binary-encounter-Bethe (BEB) theory on G0W0 levels//ωB97X-D3(BJ) run on gaseous InBr3(C2H4), name: tribromo(ethylene)indium (remark: this method missed its lab check) finished: total electron ionization (EI) cross-section maximum = 21.9 Å²
binary-encounter-Bethe (BEB) theory on G0W0 levels//ωB97X-D3(BJ) run on gaseous [LiBr]2, name: lithium bromide dimer (remark: this method missed its lab check) finished: total electron ionization (EI) cross-section maximum = 12.7 Å²